Computed values

We ran HSE06 on a (11$\bar{2}$0) slab of Al$_3$B$_2$As$_5$ in R3m (3.7 Å slab) and found that its mean distance to the nearest neighbour is 2.161 Å, its distance between the film's outermost nuclei is 2.732 Å and its shortest distance between two atoms is 1.972 Å.
We ran PET-MAD-S 1.6 (machine-learned potential) on a neutral Pd vacancy (site 4 of 4) in MgPd9Cu2 in P4/mmm (48-atom cell, from the pure elements) and found that its defect formation energy is 1.40 eV.